adjacent in-plane (P_Se)2 pair in free-standing monolayer 2H-WSe₂
functional: HSE06 hybrid DFT
remark: not checked against measurements
binding energy (positive if they attract) (between neutral defects): 0.07 eV